| Crystal | Space group | Case | Method | Theoretical band gap [eV] | lab value |
|---|---|---|---|---|---|
| trigonal W₂S₃Te | P3m1 | - | r2SCAN | 0.55 | - |
| HfS3 | - | sheet | LDA | 0.92 | - |
| orthorhombic TiW₂NbC₄ | Pmm2 | external pressure of 10 GPa | r2SCAN | 0.00 | - |
| rhombohedral BaTiO₃ | - | - | WC | 2.57 | BaTiO3 (P4mm): band gap = 3.23 eV |